| Crystal | System | Theory | Ge-Ge Wiberg bond order (bond to the leaving group) | Intrinsic atomic orbital charge on the central Ge [e] | Intrinsic atomic orbital charge on the leaving Ge [e] |
|---|---|---|---|---|---|
| second intermediate in the aqueous cleavage of the Ge-Ge bond of GeF3-GeH3 (a cluster model of germanium) by HF2⁻ | 3 further explicit waters, etchant at 1 mol/L, associative path; at this point: adduct | ωB97M-V/SMD//B3LYP-D4 | 0.87 | 1.51 | 0.19 |